Computed values

Formula, Space group, Case, Theory, Remark, Result
amorphous ternary oxide containing gallium and zinc in a mole ratio of 1 to 1, -, "O atom (bonded to 2 Ga and 1 Zn; 3.44 Å from the defect) at an O vacancy with one H 3.9 Å away (charge -1; as H on metal; the missing O was bonded to 3 Ga; the metals nearest to the vacant site are Ga at 1.3 Å, Ga at 1.5 Å, Zn at 1.8 Å, Zn at 3.2 Å and Zn at 3.3 Å)", r²SCAN, "not checked against measurements; a learned potential made the glass; metals trap two of the electrons; without the cell's charged background, about 0.2 eV higher per unit of positive charge; with the core hole its sign may differ", O 1s BE shift (initial state only) vs. mean O BE of the defect-free film -0.34 eV; initial-state O 1s core-level shift (CLS) from the same atom's binding energy in the pristine structure -0.03 eV
previously adsorbate-free (110) face of rutile-structure GeO2 in which 2 chlorine atoms take the place of each of 1.9 oxygen atoms per nm², -, 1.07 nm² surface cell, r2SCAN+rVV10, sensitive to the slab's thickness, mean net atomic charge (Bader) of added Cl with 2 Ge neighbours -0.51 e; ⟨d(Cl–Ge)⟩ for added Cl bonded to 2 Ge 2.334 angstrom
"Ta-substituted β-Ga2O3 (C2/m, Ta on Ga sites, Ta/(Ta+Ga) = 8.33 at.%, 3.2×10²¹ cm⁻³)", -, "neutral dopant in a periodic supercell, site coordinated by 6 O, undoped r2SCAN lattice parameters, Cs site symmetry, without SOC", LAK on r2SCAN geometries, "not checked against measurements; dopant states pin the Fermi level, so the carrier count is an estimate", Fermi level relative to the conduction band minimum 1.522 eV
amorphous InGaZnO4 with an amorphous SiO2 overlayer, -, "O atom (bonded to 1 H at 0.99 Å, 2 Zn at 2.00 to 2.09 Å and 1 In at 2.21 Å; bonded to the added H; 3.4 Å into the amorphous InGaZnO4 from the interface) at interstitial H (charge +1; 2.5 Å into the amorphous InGaZnO4 from the interface) in a stack", HSE06 ΔSCF, atoms' shifts narrowly missed their lab check; one small model of the interface, O 1s CLS vs. the same atom with the defect absent 1.63 eV
single Co adatom supported on a MoSe2 monolayer sheet, -, -, GGA-PBEsol, the same calculation in r2SCAN+rVV10 missed its lab check on metal adatoms, "adatom adsorption energy, E_ads = E(slab+atom) − E(slab) − E(atom) -2.938 eV"
non-crystalline Zr2Al2O7, -, "reaction Al-O + HCl → Al-Cl + H-O of one molecule with one Al-O bond, single site chosen for a low-energy product: bond length 1.83 Å, Al under attack bound to 5 O, departing O bound to 2 Al and 1 Zr with angles of 111° and 127° to that bond", PBE0-D3(BJ) on r2SCAN+rVV10 geometries, a learned potential made the glass, "calculated Eg (Γ point, unreacted cell without the molecule) 5.81 eV"
cristobalite-like germanium(IV) selenide, #122, point defect Pd_Ge, HSE, -, emission FWHM at 300 K for hole capture in charge state -2 0.31 eV
hydroxylated anatase TiO2 (001) facet with 4.7 singly coordinated OH groups per nm², -, "surface Ti atom (bonded to 4 O, and to O of the adsorbate; 1.5 Å below the adsorbate-free surface's top heavy atom) beside the adsorbed product of the step OH* + tBuOH → OtBu* + H2O, θ = 0.78 nm⁻²", HSE06 ΔSCF on r2SCAN+rVV10 geometries, "the real surface's full reconstruction is left out; its calibration, in a metal, may not carry over; the product may have lower forms; less sure for a transition metal in a compound", "Ti 2p3/2 BE (vs. E_vac of the adsorbate-free surface, one-point calibration to experiment) 463.36 eV"
amorphous ternary oxide containing indium and zinc in a mole ratio of 1 to 1, -, "Zn atom (with a share of the trapped electrons; neighbours O at 1.95, 1.98 and 2.06 Å; nearest metal In at 2.75 Å; 2.77 Å from the defect) at interstitial H (charge -1; as a hydroxyl; nearest metals Zn at 2.4 Å, Zn at 2.5 Å, Zn at 2.8 Å, Zn at 2.8 Å and Zn at 2.8 Å)", LAK ΔSCF on r2SCAN geometries, "not checked against measurements; a learned potential made the glass; it may ionize in a larger cell; metals trap two of the electrons, and in HSE06 such forms are almost never as stable as charge +1; without the cell's charged background, about 0.2 eV higher per unit of positive charge", "EB(Zn 2p) − ⟨EB(Zn 2p, defect-free film)⟩ -0.23 eV"
amorphous ternary oxide containing indium and gallium in a mole ratio of 2 to 1, -, "In atom (neighbours O at 2.06, 2.10, 2.16 and 2.16 Å; nearest metal In at 3.18 Å; 2.01 Å from the defect) at an O vacancy (charge +1; the missing O was bonded to 2 In and 1 Ga; nearest metals In at 2.0 Å, Ga at 2.0 Å, In at 2.0 Å, In at 3.5 Å and In at 3.9 Å)", LAK on r2SCAN geometries, not checked against measurements; a learned potential made the glass; the structure isn't a minimum in HSE06; it may ionize in a larger cell; the isotropic part lacks core polarization; this form is never the stable one in HSE06, isotropic hyperfine constant A_iso of ¹¹⁵In 1573 MHz; principal value of A(¹¹⁵In) with the smallest magnitude 1528 MHz; principal ¹¹⁵In hyperfine coupling constant of intermediate magnitude 1533 MHz; principal value of A(¹¹⁵In) with the largest magnitude 1659 MHz
indium(III) phosphide, #216, "Be on In's site at the P core of the perfect 60° dislocation, Burgers vector 1/2⟨110⟩, line along ⟨110⟩, glide plane (111), core structure: glide set, with a 5/7 ring and a single period, one defect per 16.7 Å of line", HSE06 on r2SCAN geometries, "not checked against measurements; includes the potential of a charged line, which depends on the cell", "ε(+1/-1) − E_VBM,bulk at the core 1.07 eV"
hafnium zirconate, #7, "nearest-neighbor La_Hf–La_Zr pair, polar orthorhombic phase, Hf and Zr in alternate (001) planes, charge -1, spin 1/2, about C1 symmetry, nucleus: O with 2 Hf at 2.14 to 2.21 Å, 1 O at 2.26 Å and 1 Zr at 2.26 Å, with the most spin", DD-PBE0 on HSE06 geometries, this charge is never the stable one; the defect's images may have set the spin's place, isotropic ¹⁷O hyperfine constant A_iso -54.9 MHz; anisotropic ¹⁷O hyperfine coupling constant b (A∥ = a + 2b) -86.3 MHz; ¹⁷O quadrupole coupling constant -8.14 MHz; ∫(ρ↑ − ρ↓) dV over the atom's Voronoi cell 0.540 electrons
freestanding (001)-oriented monoclinic Hf0.5Zr0.5O2 (P21/c) thin film with a thickness of 6 cation layers, -, "Hf/Zr planar ordering, 2×1 surface supercell, bare, 2 Dy_Hf and 1 V_O per 53 Å² cell, dopants in the second cation layer at the face that was at the lower vacuum level before doping", LDA on r2SCAN+rVV10 geometries, not checked against measurements, Dy solution energy with bixbyite Dy2O3 as the Dy source and monoclinic HfO2 as the sink 0.361 eV per Dy; doping-induced change in the vacuum-level step (face with the higher undoped vacuum level minus face with the lower) -0.58 eV
amorphous InGaZnO_x (In/Ga/Zn molar ratio 1/3/6), -, "Zn atom (bonded to 4 O at 1.90 to 2.06 Å), no defects, quench #7", r2SCAN with semicore states, such values missed their lab check; a learned potential made the glass, C_Q (e²qQ/h) of ⁶⁷Zn 25.5 MHz
gas-phase dissociative electron attachment e⁻ + V(OH)(OEt)3 → V(OH)(OEt)2 + OEt⁻, -, -, r2SCAN-D4//ωB97X-D3(BJ), not checked against measurements, thermodynamic energy threshold E_thr at 0 K 2.17 eV
an intermediate of the gas-phase protolysis SiBr(NH2)3 + NH3 → Si(NH2)4 + HBr, -, "singlet, whose only reacting bonds are the old H-N and the new Si-N", ωB97X-D3(BJ), -, d(H–Br) for the bond formed by the reaction 2.02 angstrom; Mayer bond order (MBO) of the H–Br bond created during the reaction 0.37
diamond cubic Si, Fd-3m, "Bi on Si's site next to interstitial N, net spin 1 μB at charge +1 and 0 μB at charge 0", r²SCAN, such values missed their lab check, "E_rel (q = +1, from the q = 0 geometry) 0.23 eV; S (q = +1, from the q = 0 geometry) 24; accepting-mode phonon energy ħΩ for charge state +1, along the +1/0 configuration coordinate 10 meV; E_rel (q = 0, from the q = +1 geometry) 0.33 eV; S (q = 0, from the q = +1 geometry) 17; accepting-mode phonon energy ħΩ for charge state 0, along the +1/0 configuration coordinate 19 meV"
C, Fd-3m, "Pt on C's site, charge -2, spin 1, about C3v symmetry, nucleus: C with 4 C at 1.51 to 1.55 Å, 4.01 Å from the atom with the most spin, mean of 3 alike", PBEsol on HSE06 geometries, the ground state is unsure, isotropic HFCC for ¹³C 10.1 MHz; ¹³C anisotropic hyperfine parameter b (A∥ = a + 2b) 0.86 MHz; ∫(ρ↑ − ρ↓) dV over the atom's Voronoi cell 0.015 electrons
bare Ge(100) in the p(2×2) buckled-dimer reconstruction, -, "surface Ge atom (bonded to 3 Ge, and to N of the adsorbate; 0.5 Å below the adsorbate-free surface's top heavy atom; one of 2 alike) beside intact adsorbed Sn(NMe2)4, θ = 0.78 nm⁻²", r2SCAN ΔSCF on r2SCAN+rVV10 geometries, "its lab check passed, but had no case like this; a 3p hole stands in for the 3d one; at best metastable, as a reacted form is lower", "Ge 3d5/2 BE (vs. E_vac of the adsorbate-free surface, one-point calibration to experiment) 34.16 eV; Ge 3d5/2 BE shift from the substrate signal 0.36 eV; ΔBE_initial(Ge 3d5/2) vs. substrate peak 0.28 eV; relaxation contribution to the Ge 3d5/2 chemical shift with respect to the substrate peak 0.08 eV"
amorphous ternary oxide containing indium and gallium in a mole ratio of 1 to 5, -, "Ga atom (bonded to 4 O; 2.93 Å from the defect) at interstitial H (charge +1; as a hydroxyl; nearest metals Ga at 2.5 Å, In at 2.6 Å, Ga at 2.6 Å, In at 2.6 Å and Ga at 2.7 Å)", LAK on r2SCAN geometries, such values missed their lab check; a learned potential made the glass, C_Q(⁷¹Ga) 22.1 MHz
amorphous InGaZnO_x (In/Ga/Zn molar ratio 1/1/2), -, "O atom (bonded to 2 Ga and 1 Zn; 3.66 Å from the defect) at an O vacancy with one H 3.1 Å away (charge -1; as H on metal; the missing O was bonded to 2 Ga and 1 Zn; the metals nearest to the vacant site are In at 1.8 Å, Zn at 2.1 Å, Ga at 2.7 Å, In at 3.0 Å and Ga at 3.1 Å)", r²SCAN, "such values missed their lab check; a learned potential made the glass; it may ionize in a larger cell; metals trap two of the electrons, and in HSE06 such forms are almost never as stable as charge +1", ¹⁷O QCC (C_Q) 4.92 MHz; quadrupolar asymmetry parameter ηQ 0.14
amorphous InGaZnO_x (In/Ga/Zn molar ratio 1/2/1), -, "Ga atom (bonded to 5 O; 3.54 Å from the defect) at interstitial H (charge -1; as a hydroxyl; nearest metals Zn at 2.3 Å, Zn at 2.4 Å, Ga at 2.6 Å, Zn at 2.8 Å and Ga at 3.1 Å)", r²SCAN, "such values missed their lab check; a learned potential made the glass; metals trap two of the electrons, and in HSE06 such forms are almost never as stable as charge +1", C_Q(⁷¹Ga) 19.6 MHz; quadrupolar asymmetry parameter ηQ 0.50
"Si_Zn-doped Zn2SnO4 (P4122) at 6.25% site fraction, 1.5×10²¹ Si/cm³", -, "dopants: neutral and periodic, site neighbors: 4 O, lattice: undoped r2SCAN, site symmetry: 2, SOC: off", LAK on r2SCAN geometries, "not checked against measurements; another form is close in energy, and other methods may prefer it", zone-folding-corrected Fermi velocity ratio vF(doped)/vF(undoped band) 0.96; unfolded spectral weight at the Fermi level 94 %; site-projected band weight on Si (Fermi surface) 1.1 %; wavefunction weight of the undoped band on the replaced atom at kF 1.8 %
tetragonal rutile stannic oxide, -, "point defect Hg_Sn, most stable geometry for each charge state", DD-r2SCAN, not checked against measurements, "relaxation volume for q = +1, EF at the VBM 0.8 Å³; relaxation volume for q = +1, EF at the CBM 9.4 Å³"
m-HfO2(001) between two Ti3AlC(001) contacts, -, "O atom (bonded to 1 Si at 1.63 Å, 1 Hf at 2.04 Å and 1 Ti at 2.07 Å; bonded to the added Si; 2.0 Å into the monoclinic HfO2(001) from the electrode's outer plane) at Si on Hf's site (2.9 Å into the monoclinic HfO2(001) from the electrode's outer plane) in a stack", r2SCAN ΔSCF, atoms' shifts narrowly missed their lab check; one small model of the interface; the stack's own moments are left out, O 1s CLS vs. the same atom with the defect absent 1.07 eV
amorphous Al2O3 on amorphous InGaZn4O7, -, O atom (bonded to 3 Al at 1.73 to 1.96 Å; 5.4 Å into the amorphous Al2O3 from the interface) in a stack, PBEsol ΔSCF on HSE06 geometries, atoms' shifts narrowly missed their lab check; one small model of the interface, O 1s core-level shift with respect to the mean binding energy in the a-Al2O3 interior 0.09 eV; initial-state shift ΔEB of the O 1s level relative to its mean in the interior of the amorphous Al2O3 0.01 eV; final-state part of the O 1s CLS (vs. a-Al2O3 interior mean) 0.08 eV
gaseous Mn(O2CH), -, name: (formato)manganese, G0W0@ωB97X-D3(BJ)//ωB97X-D3(BJ), not checked against measurements, "ionization energy of occupied level 7, counted from the highest, degenerate levels grouped 13.7 eV; ionization energy of occupied level 8, counted from the highest, degenerate levels grouped 14.0 eV; ionization energy of occupied level 9, counted from the highest, degenerate levels grouped 15.4 eV; ionization energy of occupied level 10, counted from the highest, degenerate levels grouped 15.7 eV; ionization energy of occupied level 11, counted from the highest, degenerate levels grouped 16.1 eV; ionization energy of occupied level 12, counted from the highest, degenerate levels grouped 16.5 eV"
monoclinic zirconium oxide, -, "point defect Nb_Zr, charge -1, spin 1, about C1 symmetry, nucleus: Nb with 7 O at 2.11 to 2.28 Å, part of the defect and with the most spin", DD-PBE0 on HSE06 geometries, "not checked against measurements; the sign means little, as η is near 1", ⁹³Nb NQCC 42.3 MHz
monoclinic hafnium dioxide, -, "nearest-neighbor Ba_Hf–Sn_Hf pair, charge -1, spin 1/2, about C1 symmetry, nucleus: Hf with 7 O at 1.98 to 2.34 Å, 2.23 Å from the atom with the most spin", DD-PBE0 on HSE06 geometries, -, ∫(ρ↑ − ρ↓) dV over the atom's Voronoi cell -0.013 electrons
SiH3CH3 adsorbed on Si-terminated PtSi(011) (axes b < a < c) precovered with 7.6 F per nm², -, 1.58 nm² cell, optB88-vdW//rev-vdW-DF2, the same calculation in rev-vdW-DF2 missed its lab check on clean surfaces; the surface itself rearranges; the layer rearranges into a lower form than its reference; it may split as it lands; the layer has a lower arrangement that the search missed; may include a further rebuilding of the surface; it binds differently on the clean surface, change in E_ads with respect to the pristine surface (positive = less strongly bound) -0.18 eV
amorphous InGaZnO_x (In/Ga/Zn molar ratio 10/1/1), -, "O atom (bonded to 3 In and 1 Zn at 1.98 to 2.22 Å), no defects, quench #7", r2SCAN with semicore states, such values missed their lab check; a learned potential made the glass, ¹⁷O QCC (C_Q) 1.01 MHz
amorphous ternary oxide containing gallium and zinc in a mole ratio of 1 to 2, -, "O atom (bonded to 2 Ga and 2 Zn; to 1 Ga and 3 Zn without the defect; 3.64 Å from the defect) at an O vacancy (charge 0; the missing O was bonded to 1 Ga and 3 Zn; nearest metals Zn at 1.4 Å, Zn at 1.8 Å, Zn at 1.8 Å, Ga at 3.2 Å and Zn at 3.2 Å)", HSE06 on r2SCAN geometries, such values missed their lab check; a learned potential made the glass; includes a lasting rearrangement of the glass, ¹⁷O QCC (C_Q) 3.23 MHz